1. Hg3Zn2Te5 in C2: hybrid DFT (HSE06) electron band mass 0.05 mₑ
2. trigonal VZnInF6 in P312, trigonal: hybrid DFT (HSE06) magnetization M 0.22 Bohr magnetons per atom
3. trigonal In6N3PAs2 in P31m, trigonal: DFT (r2SCAN) cell parameter a 6.712 Å, length of lattice vector c 6.493 Å, crystallographic density Dx 5.977 g/cc, average nearest-neighbor distance ⟨dNN⟩ 2.290 Å, minimum nearest-neighbour distance 2.169 Å
4. orthorhombic Ga2Pt4CdMg in Cmmm, orthorhombic: r²SCAN+rVV10 ΔHf -0.62 eV/atom
5. vanadium aluminium carbide MAX phase, Ag-on-Al substitution, 1 in every 8 substituted: DFT (r2SCAN) ΔE_sub 1.49 eV
6. orthorhombic Ga6PAs3Sb2 in C222, orthorhombic, neutral interstitial O atom, cell size N_atoms = 24: PBE0-1/3 calculated maximum gap around the Fermi energy 2.074 eV, calculated HOMO-LUMO gap 2.074 eV
7. Pb3SnSe3Te in Amm2, Ga substituting for Pb (next to 4 Se and 2 Te), 1 in 12: DFT (r2SCAN) cell parameter a 4.390 Å, b lattice parameter 12.44 Å, length of lattice vector c 8.708 Å, avg. dopant–NN distance (6 neighbors) 3.058 Å, volume change per atom -1.695 %
8. MnPd8 in I4/mmm: DFT-PBEsol magnetization M 0.58 Bohr magnetons per atom
9. tetragonal Ni3PtCo in I4mm, tetragonal: MACE-MPA-0 (machine-learned potential) (remark: without LO-TO splitting) top zone-centre optical mode 246 1/cm
10. monoclinic indium orthovanadate in C2/m, monoclinic, Ta-on-vanadium substitution (site 1 of 2), 1 in every 4 substituted: MS1 (remark: doubtful: it includes the strain energy of another functional's geometry) ΔE_sub -1.25 eV
11. rhombohedral CuPt2 in R-3m, rhombohedral: DFT (r2SCAN) cell parameter a 2.710 Å, length of lattice vector c 20.17 Å, crystallographic density Dx 17.62 g/cc, average nearest-neighbor distance ⟨dNN⟩ 2.637 Å, minimum nearest-neighbour distance 2.637 Å
12. In3NPSb in Cm, neutral In vacancy (site 5 of 6), 36-atom cell, from the pure elements: r²SCAN+D3(BJ) energy of formation 2.93 eV
13. trigonal IrLa2 in P-3m1, trigonal, (10-10) surface, d_slab = 10.9 Å: MGGAC WF 2.54 eV
14. Pb4SeTe3 in Pmmm, Sn substituting for Pb (site 3 of 3), 1 in 16: DFT (r2SCAN) calculated maximum gap around the Fermi energy 0.391 eV, calculated HOMO-LUMO gap 0.391 eV
15. hexagonal Au5La in P6/mmm, hexagonal, Ta-on-La substitution, 1 in every 6 substituted: hybrid DFT (HSE06) DOS near EF (about ±0.4 eV) 0.411 states/eV per atom
16. orthorhombic AlCe in Cmcm, orthorhombic, (110) surface, d_slab = 20.2 Å: DFT-PBEsol calculated E_gap 0.00 eV